DFT results

formula	space group	system	functional	remark	result	expt.
magnesium metavanadate	C2/m, No. 12	-1.2% [100] uniaxial strain	DFT (PBEsol)	-	n∞ (orientational average) 2.034	-
Ag₃NbSe₂Te₂	Cmm2, No. 35	-	DFT (PBEsol)	-	n∞ (orientational average) 2.663	-
ordered Ga₀.₁₂₅Al₀.₈₇₅P	P3m1, No. 156	-	DFT (PBEsol)	-	n∞ (orientational average) 2.941	-
RbBiOTe	R3m	-	DFT (PBEsol)	doubtful	n∞ (orientational average) 3.203	-
Cu₂GaO₄Sc	P-3m1, No. 164	-	DFT (PBEsol)	-	n∞ (orientational average) 2.462	-
CaHfO₈V₂	I-4m2, No. 119	-	DFT (PBEsol)	-	n∞ (orientational average) 2.162; optical birefringence (extraordinary minus ordinary) 0.224	-
O₂SeSrZr	P4mm, No. 99	-	DFT (PBEsol)	-	n∞ (orientational average) 2.298; optical birefringence (extraordinary minus ordinary) 0.219	-
Ga₂MgP₄Si	I-42m, No. 121	-	DFT (PBEsol)	-	n∞ (orientational average) 3.161	-
CuOSeY	P4/nmm, No. 129	-	DFT (PBEsol)	-	n∞ (orientational average) 2.891	-
MoN₂Zn	P6₃/mmc, No. 194	-	DFT (PBEsol)	-	n∞ (orientational average) 3.772	-
SrFI	P4/nmm	-	DFT (PBEsol)	-	n∞ (orientational average) 1.911; optical birefringence (extraordinary minus ordinary) -0.099	-
BeO	F-43m	+1.5% biaxial strain in the (001) plane	DFT (PBEsol)	-	n∞ (orientational average) 1.772; optical birefringence (extraordinary minus ordinary) -0.004	unstrained BeO (bromellite (wurtzite type), P63mc): refractive index 1.719 (at 589 nm); unstrained BeO (bromellite, P63mc): size of the birefringence 0.015 (at 589 nm)
BaSrTe2	P4/mmm	at 2 GPa	DFT (PBEsol)	-	n∞ (orientational average) 2.558	-
calcium metaniobate	C2/m, No. 12	-	DFT (PBEsol)	-	n∞ (orientational average) 2.072	CaNb2O6 (fersmite, Pbcn): refractive index 2.08 (at 589 nm, middle principal value, natural mineral, about 6 wt% rare-earth oxides and 2 wt% TiO2)
Al₂S₂Te	I4₁md, No. 109	-	DFT (PBEsol)	-	n∞ (orientational average) 2.440; optical birefringence (extraordinary minus ordinary) -0.060	-
LaSi2NbO8	I-4m2	-	DFT (PBEsol)	-	n∞ (orientational average) 2.149; optical birefringence (extraordinary minus ordinary) 0.085	-
AgGaMg₂S₄	I-42m, No. 121	-	DFT (PBEsol)	-	n∞ (orientational average) 2.325; optical birefringence (extraordinary minus ordinary) -0.076	-
SnHf2SiO8	C2/m	-	DFT (PBEsol)	-	n∞ (orientational average) 2.116	-
ordered BaS₀.₂₅Se₀.₇₅	R-3m, No. 166	-	DFT (PBEsol)	-	n∞ (orientational average) 2.319; optical birefringence (extraordinary minus ordinary) -0.002	-
Al₂Be₂N₃P₃Si₂	P1, No. 1	-	r²SCAN+D3(BJ)	-	n∞ (orientational average) 2.757	-
MgSe₅Sr₄	R-3m, No. 166	-	DFT (PBEsol)	-	n∞ (orientational average) 2.395; optical birefringence (extraordinary minus ordinary) 0.001	-
Cs2Ca2AsSb	P4mm	-	DFT (PBEsol)	-	n∞ (orientational average) 2.530	-
MgLu2HfO6	R-3	-	DFT (PBEsol)	-	n∞ (orientational average) 2.039; optical birefringence (extraordinary minus ordinary) -0.245	-
BaMg₂O₈P₂	R-3, No. 148	-	DFT (PBEsol)	-	n∞ (orientational average) 1.714; optical birefringence (extraordinary minus ordinary) -0.003	-
Al₃GaInN₅	Imm2, No. 44	-	DFT (PBEsol)	-	n∞ (orientational average) 2.356	-
As₂Ca₂Sr	P-3m1, No. 164	-	DFT (PBEsol)	-	n∞ (orientational average) 2.736	-
Al₂B₂CaO₇	R32, No. 155	-	DFT (PBEsol)	-	n∞ (orientational average) 1.589; optical birefringence (extraordinary minus ordinary) -0.078	-
I₂Na₄O	I4/mmm, No. 139	-	DFT (PBEsol)	-	n∞ (orientational average) 1.886; optical birefringence (extraordinary minus ordinary) 0.001	-
BrCl₂Cs₂I₃Pb₂	Amm2, No. 38	-	DFT (PBEsol)	doubtful: two programs disagree under PBEsol	n∞ (orientational average) 2.265	-
Ba₃Hf₂O₉Sn	P-3m1, No. 164	-	DFT (PBEsol)	-	n∞ (orientational average) 2.159; optical birefringence (extraordinary minus ordinary) -0.002	-
In₂LuN₄Sc	R-3m, No. 166	-	DFT (PBEsol)	-	n∞ (orientational average) 3.011	-
LiCdSBr	P3m1	-	DFT (PBEsol)	-	n∞ (orientational average) 2.095	-